Computed values

Compound; System; Functional; Remark; Vertical level above valence band of 4H-SiC (charge -1 to -2) [eV]; Relaxation energy after the vertical transition (charge -1 to -2) [eV]; Mass-weighted displacement ΔQ between the charge states (-1/-2) [amu^½ Å]
interstitial oxygen close to the interface of SiO2 with the (11-20) face of 4H-SiC; within amorphous SiO2, 0.8 Å off interface 1, attached to 2 Si in charge state q = +1, to 2 Si in charge state q = -2; HSE06; "one site in one model; its rebonding leaves an atom further out short of a bond; the defect moves or rebonds away from this site; not converged with the cell's size; its depth differs with its charge; this method missed its lab check"; 2.10; 0.44; 1.7